Calculated properties

DFT-r2SCAN run on In3P2As in Imm2, (100) surface, 4.2 Å film finished: ionization energy = 5.51 eV
DFT-PBE run on cubic double perovskite NbYBa2O6 (110) surface, 12.0 Å thick film finished: ionization energy = 5.24 eV